DFT results

compound  symmetry  system  functional  near-Fermi-level density of states (DOS, window half-width ≈ 0.2 eV) [states/eV per atom]  average band velocity magnitude at E$_{F}$ [10⁵ m/s]
rhombohedral Au$_{2}$AsSe  R-3m  on the lattice of Au2SbSe  MS-B86bl  0.513  7.573